r2SCAN+rVV10 gives monoclinic CeGaTe$_2$ (P2$_1$/m, monoclinic) an electrons per atom (filled shells, Ce 5d) of 2.0, an electrons per atom (filled shells, Ce 4f) of 1.2, a band centre from the valence band top (filled shells, Ce 4f) of -0.19 eV, an electrons per atom (filled shells, Ga 4s) of 1.5, a band centre from the valence band top (filled shells, Ga 4s) of -4.99 eV and an electrons per atom (filled shells, Ga 4p) of 1.6.
r²SCAN predicts that monoclinic Cs$_2$KSnF$_8$ (P2/m, monoclinic) has an electrons per atom (filled shells, Sn 5p) of 0.7, a band centre from the valence band top (filled shells, Sn 5p) of -2.63 eV, an electrons per atom (filled shells, F 2p) of 5.6 and a band centre from the valence band top (filled shells, F 2p) of -1.13 eV.
r²SCAN predicts that hexagonal Ca$_7$H$_{12}$I$_2$ (P$\bar{6}$, hexagonal) has an electrons per atom (filled shells, H 1s) of 1.6, a band centre from the valence band top (filled shells, H 1s) of -1.56 eV, an electrons per atom (filled shells, I 5p) of 5.7 and a band centre from the valence band top (filled shells, I 5p) of -2.56 eV.
r²SCAN predicts that hexagonal Mg$_5$Al (P$\bar{6}$2m, hexagonal) has an electrons per atom (filled shells, Al 3p) of 3.6 and a band centre from the Fermi level (filled shells, Al 3p) of -2.79 eV.
r²SCAN gives triclinic CaAl$_2$Si$_6$O$_{16}$ (P1, triclinic) an electrons per atom (filled shells, Al 3p) of 0.7, a band centre from the valence band top (filled shells, Al 3p) of -3.36 eV, an electrons per atom (filled shells, Si 3p) of 0.9, a band centre from the valence band top (filled shells, Si 3p) of -4.87 eV, an electrons per atom (filled shells, O 2p) of 5.2 and a band centre from the valence band top (filled shells, O 2p) of -2.97 eV.
r²SCAN predicts that orthorhombic CsSrRhF$_6$ (Imma, orthorhombic) has an electrons per atom (filled shells, Cs 5p) of 6.0, a band centre from the valence band top (filled shells, Cs 5p) of -6.39 eV, an electrons per atom (filled shells, Rh 4d) of 7.1, a band centre from the valence band top (filled shells, Rh 4d) of -1.93 eV, an electrons per atom (filled shells, F 2p) of 5.7 and a band centre from the valence band top (filled shells, F 2p) of -3.85 eV.
r²SCAN predicts that Pt9Ag3B5 (P-62m) has an electrons per atom (filled shells, Pt 5d) of 8.9, a band centre from the Fermi level (filled shells, Pt 5d) of -3.95 eV, an electrons per atom (filled shells, Ag 4d) of 9.8, a band centre from the Fermi level (filled shells, Ag 4d) of -4.59 eV, an electrons per atom (filled shells, B 2p) of 2.5 and a band centre from the Fermi level (filled shells, B 2p) of -5.23 eV.
r2SCAN+U predicts that triclinic MgW$_4$O$_{12}$ (P1, triclinic) has an electrons per atom (filled shells, W 5d) of 3.1, a band centre from the Fermi level (filled shells, W 5d) of -6.47 eV, an electrons per atom (filled shells, O 2p) of 4.9 and a band centre from the Fermi level (filled shells, O 2p) of -5.34 eV.